Calculations on one extra Zr atom in ZrAl (Cmcm, #63) (occupying an Al site after displacing its Al atom) with r2SCAN + defect scattering theory (remark: not checked against measurements; less reliable, as a host atom has left its site; may depend on the cell's size; another form may be the real one) yield a direction-averaged residual resistivity per atomic percent in the dilute limit of 58.9 μΩ cm per at.%, a Δρ$_{0}$,a/c in the dilute limit of 25.0 μΩ cm per at.%, a dilute-limit defect resistivity per at.% for current along b of 78.7 μΩ cm per at.% and an out-of-plane (c-axis) residual resistivity per at.%, dilute limit of 72.9 μΩ cm per at.%.
With LAK + defect scattering theory, we obtain for interstitial N next to a vacancy of Lu in Al3Lu (Pm-3m) (remark: not checked against measurements) a residual resistivity increase per at.% of defects, dilute limit of 23.9 μΩ cm per at.%.
With r2SCAN + defect scattering theory, we obtain for interstitial O next to a vacancy of Zr in Zr4Al3 (P6/mmm) (vacancy on the 2d Zr site) (remark: not checked against measurements; only metastable, as the same atoms are lower as a pair) a direction-averaged residual resistivity per atomic percent in the dilute limit of 49.8 μΩ cm per at.%, a Δρ$_{0}$,a/c in the dilute limit of 63.3 μΩ cm per at.% and an out-of-plane (c-axis) residual resistivity per at.%, dilute limit of 22.8 μΩ cm per at.%.
Calculations on one extra Al atom in RuAl (Pm$\bar{3}$m, #221) (occupying a Ru site after displacing its Ru atom) with RPBE + defect scattering theory (remark: not checked against measurements; may not be converged with the cell's size; less reliable, as a host atom has left its site; may depend on the cell's size) yield a residual resistivity increase per at.% of defects, dilute limit of 21.7 μΩ cm per at.%.
With RPBE + defect scattering theory, we obtain for Cl at a vacancy of Al near Al on Sc's site in ScAl (Pm$\bar{3}$m, #221) (remark: not checked against measurements; may not be converged with the cell's size; may depend on the cell's size) a residual resistivity increase per at.% of defects, dilute limit of 53.5 μΩ cm per at.%.
With r2SCAN + defect scattering theory, we obtain for the Vac$_{Lu}$-C$_{i}$ associate in Al$_{2}$Lu (Fd$\bar{3}$m, #227) (remark: not checked against measurements; a host atom left its site as it relaxed) a residual resistivity increase per at.% of defects, dilute limit of 57.3 μΩ cm per at.%.
Calculations on interstitial N next to a vacancy of Ca in CaSi (Cmcm) with LAK + defect scattering theory (remark: not checked against measurements) yield a direction-averaged residual resistivity per atomic percent in the dilute limit of 93.0 μΩ cm per at.%.
Calculations on the Vac$_{Ag}$-H$_{i}$ associate in Ag (Fm$\bar{3}$m, #225) with r2SCAN + defect scattering theory yield a residual resistivity increase per at.% of defects, dilute limit of 3.98 μΩ cm per at.%.
Calculations on the Vac$_{Al}$-O$_{i}$ associate in Al$_{8}$Mo$_{3}$ (C2/m, #12) (Al vacancy at the 4i site, nearest neighbor Al at 2.65 Å, β = 101°) with PBEsol + defect scattering theory (remark: not checked against measurements; only the initial slope, as a whole at.% may add far less; may not be converged with the cell's size) yield a direction-averaged residual resistivity per atomic percent in the dilute limit of 4010 μΩ cm per at.%.
Calculations on Cl at a vacancy of Al near Al on Cu's site in CuAl$_{2}$ (I4/mcm, #140) with r2SCAN + defect scattering theory (remark: not checked against measurements) yield a direction-averaged residual resistivity per atomic percent in the dilute limit of 15.0 μΩ cm per at.%, a Δρ$_{0}$,a/c in the dilute limit of 15.9 μΩ cm per at.% and an out-of-plane (c-axis) residual resistivity per at.%, dilute limit of 13.1 μΩ cm per at.%.
Calculations on interstitial N next to a vacancy of Al in Al5W (P6322) (vacancy on the 2b Al site, in a hole beside the vacant site) with r2SCAN + defect scattering theory (remark: not checked against measurements; only the initial slope, as a whole at.% may add far less; probably only metastable against splitting into two defects) yield a direction-averaged residual resistivity per atomic percent in the dilute limit of 39.3 μΩ cm per at.%, a Δρ$_{0}$,a/c in the dilute limit of 35.8 μΩ cm per at.% and an out-of-plane (c-axis) residual resistivity per at.%, dilute limit of 46.3 μΩ cm per at.%.
Calculations on one extra Cl atom in RhSi (Pnma, #62) (occupying a Si site after displacing its Si atom) with r2SCAN + defect scattering theory (remark: not checked against measurements; only the initial slope, as a whole at.% may add far less; less reliable, as a host atom has left its site; may depend on the cell's size) yield a direction-averaged residual resistivity per atomic percent in the dilute limit of 235 μΩ cm per at.%, a Δρ$_{0}$,a/c in the dilute limit of 483 μΩ cm per at.%, a dilute-limit defect resistivity per at.% for current along b of 77.9 μΩ cm per at.% and an out-of-plane (c-axis) residual resistivity per at.%, dilute limit of 143 μΩ cm per at.%.